Relaxed structures from a DFT study of gaseous Sn(OH)(iPr-amd); name: (N,N'-diisopropylacetamidinato)(hydroxo)tin

They can include metastable forms and fragments. An ion may have rearranged or come apart. Learned potentials proposed many of the starting structures.

The neutral form of Sn(OH)(iPr-amd) (8 C, 18 H, 2 N, 1 O and 1 Sn atoms, singlet), relaxed in ωB97X-D3(BJ):
30
pbc="F F F"
Sn 1.561 -1.587 -0.448
O 0.982 -2.73 1.084
H 0.219 -2.377 1.556
C 3.016 1.124 1.553
C 1.496 1.267 1.514
C 0.877 0.992 2.888
N 0.979 0.344 0.52
C -0.204 0.408 -0.073
C -1.169 1.559 0.051
N -0.453 -0.675 -0.799
C -1.572 -0.833 -1.711
C -1.246 -0.259 -3.094
C -1.918 -2.319 -1.795
H 3.462 1.816 2.284
H 3.293 0.096 1.845
H 3.454 1.33 0.564
H 1.262 2.308 1.221
H -0.218 1.112 2.862
H 1.098 -0.043 3.195
H 1.278 1.677 3.653
H -1.432 1.947 -0.944
H -2.099 1.214 0.528
H -0.753 2.378 0.649
H -2.453 -0.3 -1.308
H -2.094 -0.379 -3.787
H -0.374 -0.781 -3.521
H -0.999 0.812 -3.034
H -1.058 -2.888 -2.186
H -2.161 -2.721 -0.8
H -2.774 -2.492 -2.467

The cation of Sn(OH)(iPr-amd) (8 C, 18 H, 2 N, 1 O and 1 Sn atoms, charge +1, doublet), relaxed in ωB97X-D3(BJ):
30
pbc="F F F"
Sn 1.77 -1.27 -0.871
O 1.094 -2.358 0.631
H 1.485 -3.23 0.768
C 3.005 1.356 1.414
C 1.487 1.27 1.536
C 1.042 0.567 2.83
N 0.976 0.511 0.408
C -0.284 0.517 -0.026
C -1.397 1.382 0.48
N -0.409 -0.414 -0.972
C -1.65 -0.758 -1.643
C -1.715 0.037 -2.956
C -1.66 -2.268 -1.876
H 3.418 1.958 2.235
H 3.455 0.352 1.477
H 3.305 1.824 0.464
H 1.051 2.284 1.505
H -0.053 0.56 2.933
H 1.398 -0.473 2.839
H 1.466 1.101 3.693
H -1.987 1.781 -0.357
H -2.068 0.783 1.115
H -1.017 2.22 1.076
H -2.502 -0.474 -1.004
H -2.642 -0.221 -3.489
H -0.861 -0.215 -3.604
H -1.71 1.123 -2.777
H -0.833 -2.561 -2.543
H -1.561 -2.816 -0.927
H -2.602 -2.567 -2.358

The anion of Sn(OH)(iPr-amd) (8 C, 18 H, 2 N, 1 O and 1 Sn atoms, charge -1, doublet), relaxed in ωB97X-D3(BJ):
30
pbc="F F F"
Sn 1.336 -2.164 0.574
O 2.556 -1.867 2.288
H 2.625 -2.726 2.719
C 2.802 1.07 1.325
C 1.281 1.003 1.507
C 0.898 0.799 2.978
N 0.708 -0.041 0.668
C -0.334 0.188 -0.156
C -0.986 1.568 -0.177
N -0.738 -0.805 -0.894
C -1.829 -0.709 -1.834
C -1.367 -0.1 -3.167
C -2.392 -2.116 -2.057
H 3.23 1.895 1.922
H 3.265 0.125 1.647
H 3.049 1.241 0.264
H 0.887 1.985 1.192
H -0.199 0.8 3.091
H 1.288 -0.172 3.317
H 1.316 1.6 3.615
H -0.3 2.317 -0.605
H -1.902 1.568 -0.779
H -1.244 1.899 0.841
H -2.667 -0.086 -1.45
H -2.181 -0.081 -3.914
H -0.531 -0.695 -3.569
H -1.003 0.931 -3.026
H -1.599 -2.774 -2.448
H -2.732 -2.543 -1.101
H -3.237 -2.11 -2.769

The neutral form of Sn(iPr-amd) (8 C, 17 H, 2 N and 1 Sn atoms, doublet), relaxed in ωB97X-D3(BJ):
28
pbc="F F F"
Sn 0.455 -1.817 -1.487
C 0.728 1.382 -3.249
C 0.75 1.597 -1.737
C 2.134 2.042 -1.257
N 0.34 0.359 -1.099
C -0.09 0.224 0.15
C -0.378 1.361 1.094
N -0.221 -1.056 0.476
C -0.8 -1.555 1.71
C -0.174 -2.913 2.025
C -2.325 -1.659 1.602
H 1.438 0.585 -3.529
H 1.02 2.298 -3.786
H -0.275 1.081 -3.586
H 0.02 2.394 -1.499
H 2.446 2.977 -1.75
H 2.143 2.209 -0.168
H 2.878 1.262 -1.484
H 0.369 1.372 1.904
H -0.347 2.33 0.582
H -1.368 1.24 1.557
H -0.551 -0.865 2.537
H -0.583 -3.334 2.956
H -0.385 -3.625 1.209
H 0.918 -2.825 2.126
H -2.597 -2.35 0.788
H -2.767 -2.033 2.54
H -2.777 -0.681 1.374

The cation of Sn(iPr-amd) (8 C, 17 H, 2 N and 1 Sn atoms, charge +1, singlet), relaxed in ωB97X-D3(BJ):
28
pbc="F F F"
Sn 0.377 -1.719 -1.422
C 0.79 1.306 -3.257
C 0.78 1.602 -1.761
C 2.137 2.101 -1.265
N 0.383 0.373 -1.068
C -0.088 0.251 0.176
C -0.349 1.381 1.117
N -0.277 -1.036 0.478
C -0.833 -1.579 1.72
C -0.22 -2.958 1.95
C -2.359 -1.634 1.655
H 1.54 0.531 -3.495
H 1.057 2.204 -3.833
H -0.199 0.964 -3.604
H 0.013 2.371 -1.565
H 2.421 3.028 -1.785
H 2.123 2.31 -0.185
H 2.918 1.348 -1.459
H 0.438 1.391 1.888
H -0.344 2.348 0.601
H -1.312 1.244 1.626
H -0.526 -0.918 2.549
H -0.598 -3.404 2.88
H -0.49 -3.643 1.126
H 0.877 -2.901 2.018
H -2.686 -2.301 0.84
H -2.774 -2.023 2.597
H -2.796 -0.64 1.477

The anion of Sn(iPr-amd) (8 C, 17 H, 2 N and 1 Sn atoms, charge -1, singlet), relaxed in ωB97X-D3(BJ):
28
pbc="F F F"
Sn -0.244 1.408 2.017
C 1.122 -2.542 1.509
C -0.313 -2.012 1.375
C -1.067 -2.144 2.699
N -0.334 -0.623 0.983
C -0.019 -0.163 -0.221
C 0.155 -1.018 -1.455
N 0.155 1.151 -0.21
C 0.261 1.97 -1.394
C -1.122 2.277 -1.989
C 0.989 3.263 -1.024
H 1.671 -1.917 2.231
H 1.137 -3.592 1.85
H 1.656 -2.485 0.546
H -0.845 -2.635 0.624
H -1.084 -3.189 3.051
H -0.571 -1.525 3.466
H -2.1 -1.781 2.59
H 1.213 -1.029 -1.773
H -0.437 -0.627 -2.297
H -0.156 -2.056 -1.272
H 0.865 1.451 -2.169
H -1.645 1.351 -2.275
H -1.046 2.924 -2.881
H -1.739 2.779 -1.227
H 0.423 3.789 -0.236
H 1.085 3.936 -1.893
H 1.989 3.04 -0.624
